crystal  space group  method  formation energy [eV atom⁻¹]
cubic AgO3Pt  Fd-3m, No. 227  r2SCAN  -0.43
cubic HoK2O6Pu  Fm-3m, No. 225  r2SCAN  -2.75
orthorhombic InMgSrZn2  Imm2, No. 44  r2SCAN  -0.27
V2Se3  P-1  r2SCAN  -1.00
orthorhombic MgSnY  Pnma, No. 62  r2SCAN  -0.64
orthorhombic CoFeP2  Pmc2_1, No. 26  r2SCAN  -0.48
cubic Br3CsHg  Pm-3m, No. 221  r2SCAN+rVV10  -1.17
orthorhombic CSbTi3  Cmcm, No. 63  r2SCAN  -0.78
tetragonal CsLi2S4Sb  I-42m, No. 121  r2SCAN+rVV10  -0.99
triclinic FNiO2  P-1, No. 2  r2SCAN+U+rVV10  -1.02
orthorhombic HfTi5  Immm, No. 71  r2SCAN  0.00
orthorhombic AlCuSc3  Cmcm, No. 63  r2SCAN  -0.26
CePdGeH  P4/nmm  r2SCAN  -0.81
monoclinic CoLa2O6Ru  P2_1/c, No. 14  r2SCAN+U  -2.60
CaCeI4  P2/m  r2SCAN+rVV10  -1.64
Sr2Al2Ge3  C2/m  r2SCAN  -0.53
cubic Cl6Rb2RhTl  Fm-3m, No. 225  r2SCAN+rVV10  -1.55
monoclinic FRaSe  C2/m, No. 12  r2SCAN+rVV10  -2.86
monoclinic IPo  C2/m, No. 12  r2SCAN+rVV10  -0.15
AgMnAsS3  P4322  r2SCAN  -0.47
triclinic C12H20AuF6N4Sb  P-1, No. 2  r2SCAN+rVV10  -0.51
monoclinic CsLaO4Ti  P2_1/m, No. 11  r2SCAN  -3.15
rhombohedral AmO4U  R-3m, No. 166  r2SCAN+U  -3.57
tetragonal Co5Ir4  I4/mmm, No. 139  r2SCAN  0.07
orthorhombic In4Ir2Sc5  Pbam, No. 55  r2SCAN  -0.78
monoclinic FeNa2Ni2O6  C2/m, No. 12  r2SCAN+U  -1.36
orthorhombic MgNi5P3  Cmcm, No. 63  r2SCAN  -0.52
orthorhombic Al4LaRh  Cmcm, No. 63  r2SCAN  -0.70
PtGe2  P-1  r2SCAN  -0.23
orthorhombic BeTa  Cmcm, No. 63  r2SCAN  -0.21
orthorhombic Au3Mg3Pd2  Pmmm, No. 47  r2SCAN  -0.58
orthorhombic MnNa5S4  Pmmn, No. 59  r2SCAN  -1.17